{"compound": "the reaction cyclo[C(CC)CHCHC(CH)CHCH]* → cyclo[C(C)CHCHC(CC)CHCH]* + H* on Ru(0001)", "method": "r2SCAN+rVV10//rev-vdW-DF2", "remark": "the same calculation in rev-vdW-DF2 missed its lab check", "transition-state energy relative to the adsorbed reactant [eV]": 0.58}